Calculated properties

We ran DFT-PBEsol on SrPt2Al (R-3m, rhombohedral) and found that its bulk resistivity at room temperature is 12.2 micro-ohm cm.
When La2SbTe (P4/mmm, tetragonal) is calculated with DFT (r2SCAN), the bulk resistivity at room temperature is 24.0 micro-ohm cm.
When Ti3VSi2 (Cmmm) is calculated with DFT (r2SCAN), the bulk resistivity at room temperature is 49.0 micro-ohm cm.
We ran DFT-PBEsol on WRu3N4 (P3m1) and found that its bulk resistivity at room temperature is 37.8 micro-ohm cm.
When AuLi2Zn (F-43m, cubic) is calculated with DFT-PBEsol, the bulk resistivity at room temperature is 9.2 micro-ohm cm.
When Sc3NiCu2 (P4/mmm, tetragonal) is calculated with DFT (r2SCAN), the bulk resistivity at room temperature is 21.1 micro-ohm cm.
When ZrNiSi (P63mc, hexagonal) is calculated with DFT-PBEsol (remark: doubtful), the bulk resistivity at room temperature is 44.4 micro-ohm cm.
When Rh2PtSn (P4/mmm, tetragonal) is calculated with DFT (r2SCAN), the bulk resistivity at room temperature is 20.0 micro-ohm cm.